DFT results

formula  space group  system  method  result
Mo2 Nb2 Zr1  Cmcm, no. 63  -  DFT (PBEsol)  density of electronic states g(E) within roughly 0.2 eV on either side of the Fermi level 1.102 states/eV per atom; shear modulus (VRH average) 45.19 GPa; Young's modulus (Voigt–Reuss–Hill average) 125.3 GPa; Poisson's ratio (Hill) 0.387; longitudinal sound speed in the polycrystalline material 5.201 km/s; v_t (polycrystal) 2.235 km/s
Au1 Ni2 Pt1 Sc4  R-3m, no. 166  (10-10) slab, 6.6 Å film  r2SCAN+rVV10  density of electronic states g(E) within roughly 0.2 eV on either side of the Fermi level 0.708 states/eV per atom
La1 Pt2 Y1  Amm2, no. 38  (010) slab, 5.7 Å film  DFT (PBEsol)  density of electronic states g(E) within roughly 0.2 eV on either side of the Fermi level 0.804 states/eV per atom
Al6 Ni1 Rh3  P3m1, no. 156  (11-20) slab, 6.2 Å film  HSE06 hybrid DFT  density of electronic states g(E) within roughly 0.2 eV on either side of the Fermi level 0.440 states/eV per atom